Calculated properties

TiSe2 (P6_3/mmc); r²SCAN+D3(BJ); electronic DOS in a window of about ±0.2 eV centered on the Fermi energy: 0.281 states/eV per atom; Voigt–Reuss–Hill shear modulus: 20.46 GPa; Young's modulus (Voigt–Reuss–Hill average): 52.77 GPa; E − E_1T: 139.8 meV/atom; Hill-averaged Poisson ratio: 0.289